Calculations on a La_{Ba} center in BaV8O21 (P-1, triclinic) (in the growth that favours it most) with r2SCAN with HSE06 band edges (remark: further charges may be stable) yield a formation energy (EF = Eg/2) of 0.14 eV.

Calculations on free holes in SrCa2Te3 (P-3m1, trigonal) with HSE06 + spin-orbit coupling yield a thermopower S with 1e+21 carriers/cm³ at room temperature of 21 μV/K.

With r2SCAN + spin-orbit coupling, we obtain for MnFe4Ni15 (P4/mmm, tetragonal) a magnetocrystalline anisotropy energy per unit volume of -0.023 MJ/m³ and a magnetocrystalline energy of -0.0016 meV per magnetic atom.

With r2SCAN+rVV10, we obtain for I41md NbAs(001) on I41/a ZrGeO4(001) a shortest nearest-neighbor distance across the interface of 2.45 angstrom and an interface dipole (ID) of 0.01 eV.